First-principles data

formula & space group & theory & result & experimental value \\
\hline
Mn2Ni3Si3 & Pbam & DFT (r2SCAN) & density ρ 6.76 g/cm³; signed distance to the hull of all other phases (positive above) 169 meV atom⁻¹; cohesion energy 4.65 eV/atom; D(EF) 0.44 per eV per atom & - \\
triclinic Mg2MoO5 & P-1 & r2SCAN+U & density ρ 4.28 g/cm³ & - \\
orthorhombic MoO6Y2 & Ccce & r2SCAN+rVV10 & density ρ 5.36 g/cm³; cohesion energy 6.77 eV/atom & - \\
Pt2SnVSe6 & P63/mcm & r2SCAN+rVV10 & density ρ 7.09 g/cm³; signed distance to the hull of all other phases (positive above) 195 meV atom⁻¹; cohesion energy 4.12 eV/atom; D(EF) 0.41 per eV per atom & - \\
LiVSiO4 & P4122 & r2SCAN+U & density ρ 3.90 g/cm³; signed distance to the hull of all other phases (positive above) 28 meV atom⁻¹ & - \\
ScNi2Al2Si & Cmcm & DFT (r2SCAN) & density ρ 4.70 g/cm³; signed distance to the hull of all other phases (positive above) 72 meV atom⁻¹; cohesion energy 4.88 eV/atom; D(EF) 0.48 per eV per atom & - \\
monoclinic strontium dicarbide & C2/m & r2SCAN+rVV10 & density ρ 3.28 g/cm³; cohesion energy 5.93 eV/atom & SrC2 (tetragonal, I4/mmm): density = 3.2 g/cm³ \\
orthorhombic Ge4Nb5 & Pnma & DFT (r2SCAN) & density ρ 8.32 g/cm³; signed distance to the hull of all other phases (positive above) 49 meV atom⁻¹; cohesion energy 5.75 eV/atom; D(EF) 0.57 per eV per atom & - \\